Task: estimate the DFT-r2SCAN result for Ti₃W₃Al₂C₄ (P3m1) (-1.6% uniaxial deformation along [0001]).
Answer: mean transverse strain 0.422 %

Task: estimate the DFT-r2SCAN result for ScZrP2 (R-3m) (+1.2% uniaxial strain along [0001]).
Answer: mean transverse strain -0.346 %

Task: estimate the HSE06+D3 result for NbSeSH (R3m) (-4.5% uniaxial deformation along [112̄0]).
Answer: mean transverse strain 0.888 %

Task: estimate the DFT-r2SCAN result for AlAgF₆ (R3̄) (-1% uniaxial deformation along [0001]).
Answer: mean transverse strain 0.449 %

Q: What does DFT-r2SCAN give for dinickel boride (I4/mcm) (-0.5% uniaxial deformation along [001])?
A: The mean transverse strain is 0.138 %.

Task: estimate the DFT-r2SCAN result for Au₂SnSb (P4/mmm) (-1.6% uniaxial deformation along [110]).
Answer: mean transverse strain 0.298 %

Task: estimate the HSE06+D3 result for tetradymite-type Bi₂Te₂Se (-1.5% uniaxial deformation along [11̄00]).
Answer: mean transverse strain 0.427 %

Task: estimate the DFT-PBEsol result for Zr2TaMn3 (P4/mmm) (+0.8% uniaxial strain along [001]).
Answer: mean transverse strain -0.196 %